DFT results

According to PBEsol ΔSCF on r2SCAN geometries, the point defect Rh_Ga in indium gallium zinc oxide InGaZnO₄ (space group P2/m, no. 10) (Ga and Zn ordered in rows, charge +2, atom: Ga with 5 O at 1.86 to 2.42 Å, 3.2 Å from the defect) (remark: such values missed their lab check, which had only other elements) has a Ga 2p binding energy shift with respect to the pristine bulk of 0.80 eV.
At the HSE06 ΔSCF level, a Ga atom (bonded to 1 O at 1.90 Å and 3 N at 1.94 to 1.95 Å; 0.9 Å into the GaN from the interface at the Ga face (0001) of GaN) in a stack of Al₂O₃/GaN(0001) interface (remark: atoms' shifts narrowly missed their lab check; one small model of the interface; the glass has partly ordered) shows a Ga 2p core-electron binding energy shift (ΔCEBE), with the GaN interior average set to zero of 0.21 eV.
According to r2SCAN ΔSCF on HSE06 geometries, a Ga atom (bonded to 3 N at 1.98 to 2.01 Å; 0.0 Å from the defect's centre; 0.6 Å into the GaN from the interface at the Ga face (0001) of GaN) at a Ga dangling bond (backed by three N) (charge 0; spin moment 1 μB; 0.6 Å into the GaN from the interface at the Ga face (0001) of GaN) in a stack of SiO₂/GaN (polar faces) (remark: atoms' shifts narrowly missed their lab check; one small model of the interface; the mean of any spin-split line) has a ΔBE(Ga 2p) vs. the interior average of defect-free GaN of -0.34 eV.
According to r2SCAN ΔSCF, a Ga atom (neighbours O at 1.87, 1.90, 1.91, 1.98 and 2.05 Å; nearest metal Zn at 2.66 Å) in amorphous indium gallium zinc oxide with an atomic ratio of In:Ga:Zn = 2:3:1 (no defects, quench #2) (remark: not checked against measurements; a learned potential made the glass) has a Ga 2p XPS binding energy shift vs. the mean over Ga atoms in the defect-free film of 0.22 eV.